DFT results

DFT (r2SCAN) run on Sr3Mg2In9 (C2/m), neutral vacant magnesium site, supercell of 28 atoms finished: average outward relaxation of the first-neighbor shell around the defect = -0.060 angstrom, displacement d_max of the most displaced host atom = 0.177 angstrom
DFT (PBEsol) run on RaAg2SnSe4 (I222), (100) surface, 10.5 Å film (remark: doubtful: the cells may differ in a second way, such as a distortion that only some of them made, so their differences needn't come from the stated change) finished: ionization potential (IP) = 4.99 eV
DFT (r2SCAN) run on Sr2ZnPAs, (100) film, about 14 Å thick (on the ordered crystal's own axes), with Sb for the outermost P finished: work function = 3.29 eV
hybrid DFT (HSE06) run on Mg4CuO5 (I4/mmm), (110)-oriented surface, thickness t = 6.3 Å (remark: doubtful: it includes the strain energy of another functional's geometry) finished: surface energy = 0.79 J m-2
DFT (r2SCAN) run on RbMgIrCl6 (P312), (11-20)-oriented surface, thickness t = 9.4 Å finished: surface energy = 0.42 J m-2
hybrid DFT (HSE06) run on L21 DyAu2In, (110)-oriented surface, thickness t = 4.9 Å finished: work function = 3.58 eV
DFT (r2SCAN) run on Mg4La2RhAg (Amm2), potassium incorporated on the lanthanum sublattice (13-fold site), 1 in every 8 substituted finished: substitution energy E_sub = 1.47 eV
PBEsol+DMFT run on Co3Ni4Cu (P4mm) finished: largest local d moment surviving at long times in the paramagnet = 1.052 μB, largest instantaneous d-shell moment m_inst = 1.674 μB
HISS run on Sb6S2Se2Te5 (C2/m) finished: calculated electronic band gap = 0.69 eV
DFT (r2SCAN) run on Ca2Ir4ZnP3 (P-4m2) finished: a-axis length = 4.069 angstrom, length of lattice vector c = 9.818 angstrom
HSE12s run on Hf2ZrCo3 (P4/mmm), (110) surface, 8.8 Å film (remark: doubtful) finished: magnetic moment per atom = 0.45 μ_B/atom
MS1 run on K4AgAuBr10 (P4mm) finished: average volume per atom = 34.7 Å³ per atom
hybrid DFT (HSE06) run on Mg6RhAg2 (P-3m1), neutral silver antisite on the magnesium site (next to 4 Ag, 7 Mg and 3 Rh), 36-atom supercell, referenced to the pure elements (remark: doubtful: it includes the strain energy of another functional's geometry) finished: formation enthalpy = 0.73 eV
r2SCAN+SOC run on Pt4Pd4Bi (I4/mmm), (100)-oriented surface, thickness t = 16.9 Å finished: work function = 4.78 eV
rev-vdW-DF2 run on calcium hydride iodide (P4/nmm), sheet, number of layers: 1 finished: ionization potential (IP) = 6.62 eV
HISS run on Ni3AuBi8 (R-3), (0001)-oriented surface, thickness t = 11.2 Å (remark: doubtful: the cells may differ in a second way, such as a distortion that only some of them made, so their differences needn't come from the stated change) finished: D(E) averaged from about 0.2 eV below to about 0.2 eV above EF = 0.444 states/eV per atom
DFT (r2SCAN) run on LiLa2FeO6 (R-3), neutral lithium interstitial, 40-atom supercell, referenced to the pure elements (remark: not the ground state) finished: formation enthalpy = -0.11 eV
PET-MAD-S 1.6+D3(BJ) (machine-learned potential) run on Be2CdZn2Se5 (R3m), neutral Be interstitial, 40-atom cell, from the pure elements finished: formation enthalpy = 2.32 eV
hybrid DFT (HSE06) run on Ca5Mg3C16 (Fmmm) (remark: doubtful: the cell and its end members may not have kept one structure) finished: mixing enthalpy with respect to P42/mnm MgC2 and P42/mnm CaC2 = 16.35 meV atom⁻¹
DFT (r2SCAN) run on MgHfSb (P4/nmm), (001)-oriented surface, thickness t = 22.0 Å finished: D(E) averaged from about 0.2 eV below to about 0.2 eV above EF = 0.319 states/eV per atom
r2SCAN+SOC run on HfAuZn4 (P6/mmm), neutral vacant gold site, 36-atom supercell, referenced to the pure elements finished: formation enthalpy = 1.78 eV
DFT (r2SCAN) run on La2Pd6B (P-3m1), (0001)-oriented surface, thickness t = 10.6 Å finished: mean NN distance = 2.314 angstrom, separation of the film's two opposite outermost atomic planes = 8.211 angstrom, shortest interatomic contact = 2.117 angstrom
DFT (r2SCAN) run on ordered Cd0.25Hg0.75Te (Pmn2_1), silver incorporated on the mercury sublattice (site 2 of 2), 1 in every 12 substituted finished: calculated HOMO-LUMO energy gap ΔEHL = 0.000 eV
DFT (r2SCAN) run on CoPt3Ni2Si6 (P4mm), Al substituting for Ni (site 1 of 2), 1 in 8 finished: substitution energy E_sub = 2.12 eV